{"formula": "substitutional nitrogen impurity (N_O) in low-density (5.24 g cm⁻³) amorphous InGaZnO₄", "case": "3-fold O site, pre-defect distances 1.81/1.85 Å to Ga and 2.01 Å to Zn", "xc": "r2SCAN", "remark": "a learned potential made the glass; not checked against measurements, and a related check on crystals missed; a single hole may be bound too weakly; one site in one model; may include the glass's own relaxation; includes a lasting rearrangement of the glass", "effective two-electron correlation energy (U_eff) [eV]": 0.91}
{"formula": "an isolated pair of neutral Ar and Pd atoms", "case": "lowest electronic state found, head-on collision, by centre-of-mass energy", "xc": "scalar-relativistic r²SCAN", "remark": "not checked against measurements", "minimum interatomic separation R_min in a collision at 1000 eV [Å]": 0.572, "minimum interatomic separation R_min in a collision at 3000 eV [Å]": 0.3898}
{"formula": "gas-phase ion-pair formation e⁻ + TaEtCl4 → TaEtCl3⁺ (rearranged) + Cl⁻ + e⁻", "xc": "PBE0-D3(BJ)//ωB97X-D3(BJ)", "remark": "not checked against measurements", "Eth (thermochemical, 0 K) [eV]": 6.96}
{"formula": "t-HfO₂ (P42/nmc)", "case": "coherent with the (111) plane of the polar phase at 0% biaxial strain, in its own most stable orientation", "xc": "r2SCAN", "remark": "the same calculation in r2SCAN+rVV10 missed its lab check", "energy relative to the polar o-phase (Pca2_1) film [meV per formula unit]": 83.0}